r2SCAN on rescaled PBEsol geometries predicts that cleavage fracture on a (0001) plane decorated with Nb_Co substitutional defects in Co in P63/mmc, no. 194 (4.78 Nb per nm² or 1 per 4 primitive cells of the plane, neutral cell, cut between atomic planes 1.98 Å apart) (remark: the same calculation in PBEsol missed its lab check) has a change in the relaxed work of separation per Nb atom (its segregation energy from the crystal to the new surface, negative if it embrittles) of -0.20 eV and a relative change in the relaxed work of separation (from the pure crystal's) of -3.5 %.
r²SCAN predicts that cleavage through a sheet of Nb on Al sites in the (111) plane of Al in Fm-3m (3.63 Nb per nm² or 1 per 4 primitive cells of the plane, neutral cell, cut between atomic planes 2.30 Å apart) (remark: this method missed its lab check) has a change in the relaxed work of separation per Nb atom (its segregation energy from the crystal to the new surface, negative if it embrittles) of 0.30 eV and a relative change in the relaxed work of separation (from the pure crystal's) of 9.2 %.